Compound; Space group; Functional; Volume per atom [Å3/atom]
Zn₂LaBaGe₂; P3̄m1, No. 164; rMS-RPBEl; 26